Calculated properties

Formula & Method & d_min(C–Ru), adsorbate C to surface Ru [angstrom] & d_min(O–Ru), adsorbate O to surface Ru [angstrom] & d_min(H–Ru), adsorbate H to surface Ru [angstrom] & Maximum C–C bond distance in the adsorbate [angstrom] & C–O bond distance in the adsorbate [angstrom] & C–H bond distance in the adsorbate [angstrom] \\
\hline
CHCHC(O)CHCCHC/Ru(0001) & rev-vdW-DF2 & 2.00 & 2.15 & 1.98 & 1.47 & 1.32 & 1.16 \\